DFT results

We ran HSE06 with independent particles, at long wavelengths on Tl2MoF5 (space group C2/c) and found that its HSE06 independent-particle birefringence in the long-wavelength limit is 0.036 and its HSE06 independent-particle refractive index in the long-wavelength limit is 1.78.